Calculated properties

Within RPBE//rev-vdW-DF2, NH3 adsorbed on Rh(111) precovered with 1.9 acac per nm² (1.57 nm² cell, acac: acetylacetonate) (remark: the same calculation in rev-vdW-DF2 missed its lab check on clean surfaces; the clean surface's cell may differ in width) is found to have an adsorption energy penalty vs. the clean surface (positive = weaker binding) of 0.04 eV.

Within rev-vdW-DF2, the reaction Al(N(CH3)2)3Cl* → Al(N(CH3)2)2Cl* + N(CH3)2* on Al/Ni-terminated NiAl(110) (remark: this method missed its lab check) is found to have an activation energy from the adsorbed reactant of 0.19 eV.